Simulation summary

* BaRhCu2(11-20) (R3m, #160), slab thickness = 4.3 Å: r²SCAN work function 3.37 eV
* Pd4Te(110) (P-42_1c, #114), slab thickness = 3.8 Å: HSE06 work function 4.92 eV
* TaCo2Ni, (100)-oriented slab, thickness ≈ 9 Å, Cu substituted for the outermost Co: PBEsol work function 4.54 eV
* ZrTi3Te8, Bi substituting for Te (next to 3 Ti) in a sheet, 1 in 24: mBEEF (remark: doubtful) work function 5.36 eV
* MgSc2Fe(110) (P4/mmm, #123), slab thickness = 4.4 Å: HSE06 work function 3.30 eV
* Rh2Pt3(001) (I4/mmm, #139), slab thickness = 9.7 Å: HSE03 work function 5.74 eV
* VAu3(100) (P4/nmm, #129), slab thickness = 6.2 Å: HSE06 work function 4.61 eV
* Ir6CoGa5(001) (Immm, #71), slab thickness = 6.4 Å: PBEsol work function 5.20 eV
* Ti2InN(11-20) (P6_3/mmc, #194), slab thickness = 6.1 Å: r²SCAN work function 3.47 eV
* Mg6In2N(111) (Fm-3m, #225), slab thickness = 20.4 Å: HSEsol work function 3.95 eV
* WMoAl2N4(11-20) (P3m1, #156), slab thickness = 7.5 Å: HSE06 work function 3.63 eV
* YMnPdSi2, (100) film, about 8 Å thick: r²SCAN (remark: doubtful) work function 4.25 eV
* Sc5CuZn4(101) (P4/mmm, #123), slab thickness = 9.6 Å: optPBE-vdW work function 3.73 eV
* PtPd5GeSi2(010) (Amm2, #38), slab thickness = 5.6 Å: r2SCAN+SOC (remark: doubtful: the k-mesh, or the interpolation on it, may be too coarse) work function 4.66 eV
* TaRu5Si4, (101)-oriented slab, approximately 9 Å thick, indexed in the ordered unit cell, with Ir on the outermost Ru sites: MS1 work function 4.78 eV
* Ag2Cu3In(010) (Cm, #8), slab thickness = 9.1 Å: LDA work function 4.54 eV